formula	space group	method	result
monoclinic Mn2Pd8Sb	C2/m, #12	r2SCAN	g(E_F) 0.35 per eV per atom
tetragonal Rh3SnB	I4/mcm, #140	r2SCAN	rigidity modulus 65.2 GPa; Young's modulus of elasticity 178 GPa; ν 0.36; volumetric mass density 10.5 g cm⁻³; inverse volume compressibility 216 GPa; universal elastic anisotropy index 0.29
Ba2IrO4	P4/mmm	r2SCAN	principal component of the electric field gradient at the barium site 8.61 ×10²¹ V/m²; EFG asymmetry (Ba) 0.33; Ba quadrupolar coupling constant C_Q (absolute value) 49.1 MHz; highest NQR transition frequency for Ba 25.0 MHz; principal component of the electric field gradient at the oxygen site -5.74 ×10²¹ V/m²; EFG asymmetry (O) 0.19
tetragonal SrRuZnGa2	P4/mmm, #123	r2SCAN	g(E_F) 0.29 per eV per atom
Zr6ZnO	P-1	r2SCAN	unscreened intraband plasma energy 2.43 eV; smallest principal Drude plasma energy ħω_p 2.11 eV; lowest plasmon energy ħω_pl 15.77 eV; solar absorptance α_s (opaque) 42 %; visible transmittance T_vis at a film thickness of 10 nm 20 %; hyperbolic bandwidth 0.00 eV
tetragonal ZrNb2Al2	P4/mbm, #127	r2SCAN	volume-normalised absorption cross-section of a small spherical particle in water over 400–700 nm 13 μm²/μm³; volume-normalised absorption cross-section of a small spherical particle in water over 700–1350 nm 6.4 μm²/μm³
monoclinic Bi5TiNbWO15	C2, #5	r2SCAN	Nb quadrupolar coupling constant C_Q (absolute value) 39.1 MHz; highest NQR transition frequency for Nb 6.46 MHz
monoclinic barium superoxide	C2, #5	HSE06	max. abs. magnetic moment per O atom (within atomic spheres) 0.31 μ_B